| formula | case | method | H–H distance (bond formed in the reaction) [Å] | MBO(H–H) for the bond made in the reaction |
|---|---|---|---|---|
| the reactant complex of the gas-phase protolysis MoHCp2F + HF → MoCp2F2 + H2 | singlet | ωB97X-D3(BJ) | 3.75 | 0.00 |